| Crystal | Symmetry | Theory | Result |
|---|---|---|---|
| ordered Sn0.5Ge0.5SeTe | P1 | HSEsol | median of the energy distribution of optical transitions 3.976 eV |
| LiAg2PSe4 | I-42m | M06-SX | median of the energy distribution of optical transitions 5.887 eV |
| rocksalt MgTe | - | DFT (PBEsol) | median of the energy distribution of optical transitions 4.200 eV |
| CsHg2TlTeSe3 | P1 | DFT (r2SCAN) | median of the energy distribution of optical transitions 4.198 eV; E_mix (ref. CsHg2TlTe4 and CsHg2TlSe4, both I222) 5.036 meV per atom |
| SrGaTaO5 | C2/c | DD-RSH-CAM | median of the energy distribution of optical transitions 12.19 eV |
| Ca2MgTeS2 | Immm | hybrid DFT (HSE06) | median of the energy distribution of optical transitions 6.790 eV |
| TaVO5 | P4/n | DFT (PBEsol) | median of the energy distribution of optical transitions 5.230 eV |
| Li2AgPSe4 | I-42m | r2SCAN+D4 | median of the energy distribution of optical transitions 5.302 eV; E_mix (ref. Li3PSe4 and Ag3PSe4, both I-42m) -9.647 meV per atom |